tetragonal IrMnSrP2 (space group I-4m2); r2SCAN; computed E_gap 0.00 eV
tetragonal Rh14FeNb (space group P4/mmm); r2SCAN; average Bader charge of Nb 1.48 e; average Bader charge of Fe 0.79 e; average Bader charge of Rh -0.16 e
BaYbZn2Sn2 (space group P-3m1), 119Sn Mössbauer spectrum; r2SCAN; isomer shift at Sn nuclei (CaSnO3 or SnO2 standard) 1.81 mm/s; tin quadrupole splitting Δ 0.41 mm/s; Sn-site Vzz -4.94 ×10²¹ V/m²; quadrupole asymmetry parameter for tin 0.00
hexagonal UNdH2Br4 (space group P-6m2); r2SCAN+rVV10; volume per atom 24.0 Å³/atom